Computed values

Crystal; Space group; System; Functional; Remark; Result
Cu2GaBSe4; I-4; -; DFT (r2SCAN); -; "hole effective mass in the heaviest direction 0.89 m_e; energy separation to the next band at the valence band maximum 0.12 eV; minimum energy separation to the next conduction band for states near the CBM 0.66 eV; smallest separation ΔE_min to the next band for near-edge hole states 0.06 eV; larger of the average electron and hole effective masses 0.80 m_e"
LiSnO(OH); Pmn21; -; optB86b-vdW; -; average volume per atom 12.4 Å³ per atom
Tl5Te2Br; I4/mcm; -; DFT (r2SCAN); -; "ρ_calc 8.23 g/cm3; decomposition energy (negative if stable) -9 meV atom⁻¹; cohesive energy 2.56 eV/atom"
Tl2Cu2HfSe4; C222; -; r2SCAN+rVV10; -; theoretical energy band gap 1.54 eV
CsBiHgSe3; Cmcm; -; r2SCAN+rVV10; -; heat of formation -0.71 eV/atom
BaCdTiSe4; I-4; -; DFT (r2SCAN); -; heat of formation -1.40 eV/atom
CsLuF4; Cmcm; -; DFT (r2SCAN); -; static k value 6.3
OsSeS; P213; -; hybrid DFT (HSE06); -; theoretical energy band gap 0.62 eV
MgZn5O6; Cmmm; -; DFT (r2SCAN); -; average volume per atom 12.3 Å³ per atom
Ba2B3S6Br; R-3c; -; hybrid DFT (HSE06); -; heat of formation -1.26 eV/atom
LiMgPtIn; F-43m; -; DFT (r2SCAN); -; "ρ_calc 8.45 g/cm3; decomposition energy (negative if stable) -45 meV atom⁻¹; cohesive energy 3.54 eV/atom; total density of states (TDOS) at EF 0.30 per eV per atom"
NaLiZnO2; P3m1; -; r2SCAN, of the electrons alone, at long wavelengths; -; "refractive index 1.825; birefringence Δn 0.025"
Li6Zr4S11; C2/m; -; DFT (r2SCAN); -; heat of formation -1.71 eV/atom
Sr2GeO4; P21/c; -; DFT (r2SCAN); -; "electron DOS mass 0.41 m_e; effective electron mass mn* in the direction of lowest mass 0.40 m_e; m*e along the heaviest axis 0.43 m_e; vertical energy gap from the conduction band edge to the next band up 1.58 eV; m*_DOS,h 16.67 m_e; lowest hole effective mass in any crystal direction 6.53 m_e"
Zn4AlPS4; I-4; -; DFT (r2SCAN); -; total magnetic moment per atom 0.00 μB/atom
K2Pt3Te4; Fmmm; -; r2SCAN+rVV10, averaged at 300 K; -; average hole effective mass 0.40 m_e
K4BaP2Se; I4/mcm; -; r2SCAN+rVV10, averaged at 300 K; -; average hole effective mass 0.56 m_e
HgICl; Cm; -; rev-vdW-DF2; -; average volume per atom 34.8 Å³ per atom
rock-salt TiC; Fm-3m; -; phonons alone in r2SCAN, at 300 K; -; electron mean free path λ at room temperature (r2SCAN) 23.2 nm
La3Ni2Ge2P; R-3m; -; DFT (r2SCAN); the magnetic order is undecided; "maximum magnetic moment on an individual atom 0.17 μ_B; μ0M 0.03 T; modulus of the electron spin polarization P(EF) 45 %; energy advantage of parallel spin alignment over the best alternative arrangement 2 meV per magnetic atom"
RaPdN2; P2/m; -; DFT (r2SCAN); -; heat of formation -0.21 eV/atom
BiTe2; P4/nmm; no spin; DFT (r2SCAN); -; heat of formation -0.05 eV/atom
LiTiIr2; P4/mmm; -; DFT (r2SCAN); -; average volume per atom 13.4 Å³ per atom
Rh4GeP; P4/mmm; wavelength: 960, thickness: 10; DFT (r2SCAN); -; "chroma in the L*a*b* color space 6; solar absorptance of a flat surface 36 %; daylight transmittance at a film thickness of 10 nm 30 %; hyperbolic window width ΔE 0.00 eV; difference in reflectivity between polarization directions at a wavelength of 960 nm 2 points"
CsPd2Bi2; I4/mmm; -; r2SCAN+rVV10; -; heat of formation -0.33 eV/atom
AgGaSnS4; I-4; -; TASK; -; theoretical TASK band gap indirectness (E_dir − Eg) 0.06 eV
LuPdZn; P-62m; -; isotropic Eliashberg theory in PBEsol; -; isotropic Migdal–Eliashberg critical temperature 1.6 K
InBH4; F-43m; -; PBE0; -; Eg (PBE0) 4.51 eV
Ni3CoO4; R-3m; -; derived from harmonic phonons (r2SCAN+U, with PBE+U's Born charges); -; r2SCAN+U lattice heat capacity per unit volume at 298 K in the harmonic approximation 3.63 MJ/(m³·K)
Hf3Zr3TcSb2; P-62m; pair: Hf Zr; PET-MAD, in a cluster expansion on structures that the potential relaxed and DFT didn't; -; "disordering temperature T_dis (MLIP-CE) 1310 K; antisite fraction at 1000 K from an MLIP-based cluster expansion 14.2 %; E_ord (MLIP-CE) 52 meV atom⁻¹"
BeH2; I-42d; -; DFT (r2SCAN); -; total magnetic moment per atom 0.00 μB/atom
La2ZnO4; I4/mmm; -; r2SCAN+rVV10; -; theoretical energy band gap 0.68 eV